Computed values

vacuum-separated HfO2 (111) slab containing 3 cation planes and constructed from the nonpolar orthorhombic structure (space group Pbcn), indexed on a 4.9 × 5.7 × 5.2 Å cell, bare by one-shot HSE06 on r2SCAN+rVV10 orbitals and geometries (remark: this method missed its lab check; it may have no barrier to the lower form; only metastable; the k-mesh can miss a band edge) → IE from the bulk valence band edge (two-face mean) 8.58 eV